{"compound": "H interstitial in amorphous In-Sn-Zn-O (In:Sn:Zn = 4:1:1)", "method": "DD-PBE0", "remark": "a learned potential made the glass; leaves out levels buried in the valence band", "SD over sites of the filled KS level of H, q = -1 [eV]": 0.15}